{"formula": "AgCuAl2S4", "sg": "I-42m", "xc": "hybrid DFT (HSE06)", "computed energy band gap [eV]": 2.62}
{"formula": "V6CoNi", "sg": "Pm-3, #200", "xc": "DFT (r2SCAN)", "ρ_calc [g cm⁻³]": 7.11, "signed distance to the hull of all other phases (positive above) [meV per atom]": 3, "cohesion energy [eV/atom]": 4.84, "DOS(EF) [per eV per atom]": 0.98}
{"formula": "Ti4SiC2", "sg": "Cmcm", "xc": "DFT (r2SCAN)", "width of the photon-energy interval showing hyperbolic behaviour [eV]": 0.00, "CIELAB chroma": 2, "CIELAB lightness": 74, "CIELAB a*": -1, "b* color value (+ yellow, − blue)": -2, "minimum principal-axis plasma energy ħω_p,min [eV]": 2.62}
{"formula": "GaP", "xc": "DD-r²SCANH with spin-orbit coupling", "computed energy band gap [eV]": 2.33, "experimental value": "band gap = 2.24 eV (300 K)"}
{"formula": "KLaW2O8", "sg": "C2/m", "xc": "r²SCAN with independent particles and HSE06's gap, where absorption reaches 1 per μm", "absorption onset (α = 1 μm⁻¹) [eV]": 5.38}
{"formula": "Zn2Fe7O12", "sg": "I4_1/amd, #141", "case": "element: Fe", "xc": "DFT (r2SCAN)", "⁵⁷Fe ΔδIS (max − min over sites) [mm/s]": 0.05, "⁵⁷Fe quadrupole splitting [mm/s]": 0.39}
{"formula": "LaMg4Cu", "sg": "P-62m", "xc": "r²SCAN with the coupling to phonons", "γ (r2SCAN, with SOC correction if any) [mJ/(mol K²)]": 11.73}
{"formula": "trigonal Li2ZrF6", "xc": "r²SCAN+D4", "formation energy [eV/atom]": -3.71}
{"formula": "Sr3AsP2", "sg": "P-62m, #189", "xc": "hybrid DFT (HSE06)", "computed energy band gap [eV]": 1.07}
{"formula": "Sc2GaAs", "sg": "Cmcm, #63", "xc": "DFT (r2SCAN)", "current spin polarisation (positive for majority spin) [%]": 0.00, "minimum plasma frequency over all directions [eV]": 1.50, "largest principal value of the plasma frequency tensor [eV]": 3.45, "resistivity–mean free path product [10⁻¹⁶ Ω m²]": 25.6, "best-axis ρλ product [10⁻¹⁶ Ω m²]": 17.9, "resistivity times electron mean free path along the axis where the product is largest [10⁻¹⁶ Ω m²]": 86.6}
{"formula": "Pt3Au2", "sg": "R-3m, #166", "xc": "DFT (r2SCAN)", "formation energy [eV/atom]": 0.03}
{"formula": "YAuSi", "sg": "P6_3mc, #186", "case": "gap: HSE06", "xc": "PBEsol, with independent particles", "absorber thickness for OD = 3 at λ = 193 nm [nm]": 52, "refractive index n of the film at 193 nm": 1.33, "extinction coefficient k of the film at 193 nm": 2.11}